With LAK on r²SCAN geometries, we obtain for an O atom (bonded to 4 In; 3.31 Å from the defect) at interstitial H (charge +1; as a hydroxyl; nearest metals In at 2.5 Å, In at 2.6 Å, Zn at 2.6 Å, In at 2.7 Å and Zn at 2.7 Å) in non-crystalline In–Ga–Zn oxide with [In]:[Ga]:[Zn] = 5:1:3 (remark: such values missed their lab check; a learned potential made the glass) a C_Q (e²qQ/h) of ¹⁷O of -1.48 MHz.

Calculations on an O atom (bonded to 2 In and 2 Zn; 3.28 Å from the defect) at two interstitial H from a split H2 (charge 0; as one H on metal and a hydroxyl; the metals nearest to either H are Zn at 1.6 Å, Zn at 2.4 Å, Zn at 2.5 Å, In at 2.6 Å and In at 2.7 Å) in amorphous In-Zn-O with In:Zn = 1:5 with LAK on r²SCAN geometries (remark: such values missed their lab check; a learned potential made the glass; includes a lasting rearrangement of the glass) yield a C_Q (e²qQ/h) of ¹⁷O of -2.87 MHz.

Calculations on an O atom (bonded to 1 Ga and 3 Zn at 1.86 to 2.16 Å) in amorphous Ga-Zn-O with Ga:Zn = 1:1 (quenched structure 7, no defects) with r2SCAN meta-GGA (remark: such values missed their lab check; a learned potential made the glass) yield a C_Q (e²qQ/h) of ¹⁷O of -3.16 MHz and a quadrupole asymmetry parameter η of 0.87.

Calculations on an O atom (bonded to 1 In and 2 Ga at 1.85 to 2.20 Å) in non-crystalline In–Ga–Zn oxide with [In]:[Ga]:[Zn] = 3:2:1 (quenched structure 6, no defects) with HSE06 on r²SCAN geometries (remark: such values missed their lab check; a learned potential made the glass) yield a C_Q (e²qQ/h) of ¹⁷O of 5.73 MHz.

Calculations on an O atom (neighbours Ga at 1.83 Å (which has 4 O), In at 2.06 Å (5 O), In at 2.26 Å (5 O); 3.36 Å from the defect) at an O vacancy with one H 3.7 Å away (charge -1; as H on metal; the missing O was bonded to 1 In and 2 Ga; the metals nearest to the vacant site are In at 1.5 Å, In at 2.0 Å, In at 2.4 Å, In at 3.3 Å and Ga at 3.3 Å) in amorphous In-Ga oxide (In:Ga = 1:1) with r2SCAN meta-GGA (remark: such values missed their lab check; a learned potential made the glass; it may ionize in a larger cell; metals trap two of the electrons, and in HSE06 such forms are almost never as stable as charge +1) yield a C_Q (e²qQ/h) of ¹⁷O of 4.13 MHz and a quadrupole asymmetry parameter η of 0.56.

Calculations on an O atom (bonded to 2 In and 1 Ga at 1.95 to 2.04 Å) in non-crystalline In–Ga–Zn oxide with [In]:[Ga]:[Zn] = 2:3:1 (quenched structure 4, no defects) with r2SCAN meta-GGA (remark: such values missed their lab check; a learned potential made the glass) yield a C_Q (e²qQ/h) of ¹⁷O of 2.66 MHz and a quadrupole asymmetry parameter η of 0.34.

Calculations on an O atom (bonded to 1 Ga and 2 Zn at 1.84 to 2.01 Å) in amorphous Ga-Zn-O with Ga:Zn = 1:2 (quenched structure 7, no defects) with HSE06 on r²SCAN geometries (remark: such values missed their lab check; a learned potential made the glass) yield a C_Q (e²qQ/h) of ¹⁷O of -3.98 MHz.

With HSE06 on r²SCAN geometries, we obtain for an O atom (of a hydroxyl; neighbours Zn at 2.06 Å (which has 5 O), Zn at 2.07 Å (4 O), Zn at 2.10 Å (3 O); H at 0.970 Å; 0.97 Å from the defect) at interstitial H (charge -1; as a hydroxyl; nearest metals Zn at 2.3 Å, Zn at 2.3 Å, Zn at 2.4 Å, Zn at 2.4 Å and Zn at 2.5 Å) in amorphous Ga-Zn oxide (Ga:Zn = 1:5) (remark: such values missed their lab check; a learned potential made the glass; it may ionize in a larger cell; metals trap two of the electrons, and in HSE06 such forms are almost never as stable as charge +1; includes a lasting rearrangement of the glass) a C_Q (e²qQ/h) of ¹⁷O of -5.42 MHz and a quadrupole asymmetry parameter η of 0.65.

Calculations on an O atom (bonded to 3 In and 1 Zn; 3.87 Å from the defect) at interstitial H (charge +1; as a hydroxyl; nearest metals In at 2.6 Å, In at 2.6 Å, In at 2.6 Å, Ga at 2.7 Å and In at 2.8 Å) in non-crystalline In–Ga–Zn oxide with [In]:[Ga]:[Zn] = 3:1:1 with HSE06 on r²SCAN geometries (remark: such values missed their lab check; a learned potential made the glass; includes a lasting rearrangement of the glass) yield a C_Q (e²qQ/h) of ¹⁷O of 3.09 MHz.

Calculations on an O atom (bonded to 3 In; to 4 In without the defect; 2.70 Å from the defect) at an O vacancy holding one H (charge +1; as H on metal; the missing O was bonded to 3 In and 1 Ga; nearest metals In at 2.0 Å, In at 2.1 Å, Ga at 2.1 Å, In at 2.7 Å and Ga at 3.7 Å) in amorphous In-Ga-O with In:Ga = 3:1 with r2SCAN meta-GGA (remark: such values missed their lab check; a learned potential made the glass) yield a C_Q (e²qQ/h) of ¹⁷O of 6.67 MHz and a quadrupole asymmetry parameter η of 0.54.

With r2SCAN meta-GGA, we obtain for an O atom (bonded to 3 In; 3.16 Å from the defect) at interstitial H (charge -1; as H on metal; nearest metals In at 1.9 Å, In at 2.8 Å, In at 2.8 Å, In at 3.1 Å and In at 3.5 Å) in In2O3 (amorphous) (remark: such values missed their lab check; a learned potential made the glass; usually not the lowest form at this charge) a C_Q (e²qQ/h) of ¹⁷O of 5.39 MHz and a quadrupole asymmetry parameter η of 0.80.

With HSE06 on r²SCAN geometries, we obtain for an O atom (bonded to 2 In and 2 Zn; 2.80 Å from the defect) at interstitial H (charge -1; as H on metal; nearest metals In at 1.9 Å, In at 2.0 Å, Zn at 2.5 Å, Zn at 2.8 Å and In at 3.0 Å) in amorphous In-Zn-O with In:Zn = 2:1 (remark: such values missed their lab check; a learned potential made the glass; usually not the lowest form at this charge) a C_Q (e²qQ/h) of ¹⁷O of 1.68 MHz.